| formula | space group | system | functional | remark | result |
|---|---|---|---|---|---|
| NbNi₇ | No. 187 | - | GGA-PBEsol | - | density of states within about 0.2 eV of the Fermi level 1.443 states/eV per atom; shear modulus (Hill average) 86.53 GPa; Young's modulus (Hill average) 230.7 GPa; elastic constant C11 357.2 GPa; elastic constant C12 180.8 GPa; elastic constant C13 148.4 GPa |
| NiAg₂Sn₄ | No. 12 | - | PET-OMat-S (machine-learned potential) | without LO-TO splitting | top optical phonon 206 cm⁻¹ |
| Li₂MoS₄ | No. 121 | - | vdW-DF2 | - | energy of formation -1.23 eV per atom |
| Ge₄Sn₂STe₅ | No. 156 | - | r²SCAN | - | elastic constant C13 18.91 GPa; elastic constant C33 28.45 GPa; elastic constant C44 25.68 GPa; Poisson's ratio (Hill average) 0.217; longitudinal speed of sound in a polycrystal 3.190 km/s; transverse speed of sound in a polycrystal 1.918 km/s |
| ZrNiGe | Pnma | +1% uniaxial strain along [010] | PBEsol+DMFT | - | largest lasting moment of a d shell in the paramagnet 0.044 μB; largest instantaneous moment of a d shell 1.014 μB; mass enhancement of the quasiparticles 1.177 |
| Mg6SiGe3 | Immm | - | r²SCAN | - | energy of formation -0.14 eV per atom |
| titanite-type CaGe2O5 | C2/c | +3.6% shear strain between [100] and [010] | PBEsol0 | - | calculated smallest direct gap 5.298 eV |
| ScBiO₄ | No. 65 | +1% equibiaxial strain in (010), other strain components zero | r²SCAN | - | median energy of the optical transitions 6.257 eV; energy relative to the unstrained cell 3.463 meV/atom; mean in-plane stress, positive in tension 4.632 GPa |